First-principles data

Task: estimate the MACE-MPA-0 (machine-learned potential) result for TiCrCN (P4/mmm) (remark: not the ground state; without LO-TO splitting).
Answer: highest phonon wavenumber at q = 0 (without LO–TO splitting) 395 cm⁻¹